Simulation summary

With HISS, we obtain for Nb on Hf's site next to Si on Hf's site in monoclinic HfO2 (P21/c) (net spin 1 μB at charge -2 and 2 μB at charge -3) (remark: may be a broken-symmetry spin state; the pair isn't bound at some charges; such values missed their lab check) an E_abs for electron photoemission to the conduction band from q = -3 (vertical) of 1.81 eV.